Computed values

r²SCAN+rVV10 predicts that the reaction GeCl2(g) + Cl* → GeCl3* (insertion in a surface bond) at a surface Ge atom next to Si on chlorine-covered Si(001) with a (2×1) reconstruction (2.36 nm² cell) has a Ge-Ge distance at the transition state (a bond that the reaction forms) of 2.73 Å, a TS bond length of the new Ge-Cl bond of 2.43 Å and a TS bond length of the scissile Ge-Cl bond of 2.56 Å.

r²SCAN+rVV10 predicts that the reaction Ge2H6(g) → GeH3* + GeH3* (dissociative adsorption; the two halves go to facing atoms of two dimer rows) at whichever two nearby dimer atoms give the lowest path (bare Ge and bare Ge) on biaxially strained (−1.5%) clean Ge(001)-(2×1) (2.48 nm² cell) has a Ge-Ge distance at the transition state (a bond that the reaction forms, shorter of two) of 2.70 Å, a Ge-Ge distance at the transition state (a bond that the reaction forms, longer of two) of 2.95 Å, a R(Ge-Ge) in the transition-state geometry, bond broken of 2.70 Å and a minimum possible magnitude of the imaginary frequency at the saddle point of 115 cm⁻¹.